{"compound": "triclinic Ge₂BiSb₃Te₈", "space_group": "#1", "system": "Ge-site Ga (site 2 of 2), substituted fraction x = 1/4", "method": "DFT (PBE)", "substitution energy E_sub [eV]": -0.30}
{"compound": "cubic In", "space_group": "#229", "system": "substitutional Bi, substituted fraction x = 1/32", "method": "PET-OMat-S (machine-learned potential)", "substitution energy E_sub [eV]": -0.07}
{"compound": "NaLi7O4", "space_group": "P-43m", "system": "Cd substituting for Na, 1 in 4", "method": "DFT (PBEsol)", "remark": "doubtful: it includes the strain energy of another functional's geometry", "substitution energy E_sub [eV]": 3.00}
{"compound": "trigonal Si₃C", "space_group": "#156", "system": "C-site N, substituted fraction x = 1/9", "method": "DFT (r2SCAN)", "remark": "doubtful: it includes the strain energy of another functional's geometry", "substitution energy E_sub [eV]": 0.17}